DFT results

CoNi3Te8 [R-3, rhombohedral]; DFT (r2SCAN); electronic density of states near the Fermi level (within about 0.4 eV) 0.597 states/eV per atom; energy of mixing ΔE_mix (reference states: NiTe2 and CoTe2, both in space group Pa-3) -2.310 meV/atom
Ca3YLu2Rh6 [Cmmm, orthorhombic]; hybrid DFT (HSE06); electronic density of states near the Fermi level (within about 0.4 eV) 0.268 states/eV per atom
Mg2ScWS6 [R3, rhombohedral]; hybrid DFT (HSE06) (remark: doubtful: the run may have ended in a false, metastable or unconverged electronic or spin state); electronic density of states near the Fermi level (within about 0.4 eV) 0.344 states/eV per atom
SrMg2InSn [Fmm2, orthorhombic]; DFT (r2SCAN); electronic density of states near the Fermi level (within about 0.4 eV) 0.254 states/eV per atom
Sc6As2PSe3 [C2/m, monoclinic]; hybrid DFT (HSE06); electronic density of states near the Fermi level (within about 0.4 eV) 0.324 states/eV per atom; Voigt–Reuss–Hill shear modulus 63.44 GPa; VRH Young's modulus 155.8 GPa; largest normal-mode wavenumber at the simulation cell's Brillouin-zone center 318.0 cm-1; energy of mixing ΔE_mix (reference states: Sc2AsSe and Sc2PSe, both in space group P4/mmm) -1.372 meV/atom; ν (Hill average) 0.228
Sc4BiAs2Te [Cmmm, orthorhombic]; DFT (PBEsol); electronic density of states near the Fermi level (within about 0.4 eV) 0.328 states/eV per atom; Voigt–Reuss–Hill shear modulus 47.31 GPa; VRH Young's modulus 118.3 GPa; largest normal-mode wavenumber at the simulation cell's Brillouin-zone center 272.8 cm-1; energy of mixing ΔE_mix (reference states: Sc4Bi3Te and Sc4As3Te, both in space group Cmmm) 85.06 meV/atom; ν (Hill average) 0.250
Hf4TeSe3 [I4mm, tetragonal]; DFT (r2SCAN); electronic density of states near the Fermi level (within about 0.4 eV) 0.392 states/eV per atom
NbW2Mo9 [Immm]; DFT (r2SCAN); electronic density of states near the Fermi level (within about 0.4 eV) 0.535 states/eV per atom; largest normal-mode wavenumber at the simulation cell's Brillouin-zone center 270.6 cm-1; energy of mixing ΔE_mix (reference states: NbMo3 and WMo3, both in space group Immm) -4.521 meV/atom
NbMo3S2Se6 [P3m1, trigonal]; HSE06+D3(BJ); electronic density of states near the Fermi level (within about 0.4 eV) 0.169 states/eV per atom
Ti3Sn2S5Se5 [P3m1, trigonal]; r2SCAN+SOC; electronic density of states near the Fermi level (within about 0.4 eV) 0.232 states/eV per atom
YRu2GeSi [Fmm2, orthorhombic]; DFT (PBEsol); electronic density of states near the Fermi level (within about 0.4 eV) 0.521 states/eV per atom
Mg2Pd2Al [C2/m, monoclinic]; DFT (r2SCAN); electronic density of states near the Fermi level (within about 0.4 eV) 0.340 states/eV per atom